First-principles data

Q: What does r2SCAN give for rhombohedral lanthanum iron oxide?
A: The Neel temperature is 689 K, the magnetic transition temperature (MFA) is 930 K, the θCW is -854 K, the magnon band width is 107 meV and the maximum spin wave speed c_max is 38 km/s.
In experiments on LaFeO3 (Pnma), the Néel temperature is 750 K (thermomagnetic analysis) and the Curie-Weiss temperature is -2000 K (very approximate, Curie-Weiss law poorly obeyed).

Q: What does r2SCAN+rVV10 give for MgAl2Te4 (P-42m)?
A: The enthalpy of formation is -0.7 eV/atom.

Task: estimate the r2SCAN result for SrPd2Al8 (C2/m, monoclinic).
Answer: volume 18 Å^3/atom

Task: estimate the r2SCAN+rVV10 result for K2PaBr2Cl4 (I4/mmm).
Answer: ab-plane effective electron mass 9.9 m₀ and electron mass parallel to the c-axis 5.2 m₀

Q: What does r2SCAN give for TiMoP2 (Imm2)?
A: The per-atom electron population of the occupied Ti(3d) states is 3.0, the centre of gravity of the occupied Ti 3d states with respect to the Fermi energy is -2.31 eV, the per-atom electron population of the occupied Mo(4d) states is 5.4, the centre of gravity of the occupied Mo 4d states with respect to the Fermi energy is -2.97 eV, the per-atom electron population of the occupied P(3p) states is 3.6 and the centre of gravity of the occupied P 3p states with respect to the Fermi energy is -4.02 eV.

Task: estimate the r2SCAN result for TiV2B2 (P4/mbm, tetragonal).
Answer: CIELAB lightness L* 78, CIELAB a* 1, b* coordinate in CIELAB colour space 3 and chroma in the CIE L*a*b* colour space 4

Q: What does r2SCAN+U+rVV10 give for CsTiSn2Cl8 (P-1, triclinic)?
A: The m(Ti) is 0.81 Bohr magnetons.

Q: What does r2SCAN give for CaLaIn (P63/mmc, hexagonal)?
A: The Fermi-level density of states is 0.15 per eV per atom.

Q: What does HSE06 give for magnesium aluminium oxide (MgAl2O4) (R3m, rhombohedral)?
A: The computed band-gap energy is 6.4 eV.

Task: estimate the r2SCAN+rVV10 result for Rb2P3 (Fddd).
Answer: energy separation ΔE to the next valence band 0.00 eV

Q: What does r2SCAN+rVV10 give for PdNF (P-1, triclinic)?
A: The wavelength of the dip in reflectivity is 550 nm and the reflectivity at the dip is 20 %.

Task: estimate the r2SCAN result for Ti5Mn3 (P4/mmm, tetragonal).
Answer: compression modulus 122 GPa

Q: What does r2SCAN give for Ca4AuGa (C2/c)?
A: The unscreened Drude plasma frequency ħω_p is 2.95 eV, the minimum unscreened plasma energy over polarizations is 2.31 eV, the first (lowest) plasmon energy is 3.99 eV, the transparency bandwidth above the plasmon resonance is 0.00 eV, the localized surface plasmon resonance quality factor −ε1/ε2 at 633 nm is 1.1 and the fraction of incident sunlight absorbed by an opaque specimen is 33 %.

Q: What does r2SCAN give for HfWCr (Imma, orthorhombic)?
A: The CIELAB lightness L* is 84, the CIELAB a* is -2, the b* coordinate in CIELAB colour space is 4 and the chroma in the CIE L*a*b* colour space is 4.

Task: estimate the r2SCAN result for Mg14ZnGa (Amm2, orthorhombic).
Answer: 3d-projected local density of states at the Fermi level per eV per zinc atom 0.005, 4s-projected local density of states at the Fermi level per eV per gallium atom 0.072 and 4p-projected local density of states at the Fermi level per eV per gallium atom 0.47

Task: estimate the HSE06 result for NbHTeS (R3m, rhombohedral).
Answer: computed band-gap energy 1.6 eV

Task: estimate the HSE06 result for TbHS (P-6m2, hexagonal) (remark: 4f levels left out).
Answer: computed minimum direct energy gap 3.04 eV

Q: What does r2SCAN+rVV10 give for Ba6Te3Se2S (C2/m, monoclinic)?
A: The compression modulus is 37 GPa.

Q: What does r2SCAN give for CaRu2GeN (Cmcm, orthorhombic)?
A: The unscreened Drude plasma frequency ħω_p is 3.60 eV, the minimum unscreened plasma energy over polarizations is 3.28 eV, the first (lowest) plasmon energy is 17.84 eV, the fraction of incident sunlight absorbed by an opaque specimen is 45 %, the luminous transmittance of a 10 nm thick film is 21 % and the spectral width of the hyperbolic regime is 0.00 eV.

Task: estimate the r2SCAN result for Sc2Pd6Pt (Fmmm, orthorhombic).
Answer: 3d-projected local density of states at the Fermi level per eV per scandium atom 0.28, 4d-projected local density of states at the Fermi level per eV per palladium atom 0.32 and 5d-projected local density of states at the Fermi level per eV per platinum atom 0.34

Task: estimate the HSE06 result for C6H8O2 (C2/m).
Answer: computed band-gap energy 6.9 eV

Q: What does r2SCAN+rVV10 give for silver tetrafluoroaurate (AgAuF4) (C2/c, monoclinic)?
A: The electron effective mass m* is 13.00 m₀.

Task: estimate the r2SCAN result for MgRhZn6 (P6/mmm, hexagonal).
Answer: Fermi-level density of states 0.36 per eV per atom

Task: estimate the r2SCAN result for Mg2Pd3 (C2/m).
Answer: 4d-projected local density of states at the Fermi level per eV per palladium atom 0.16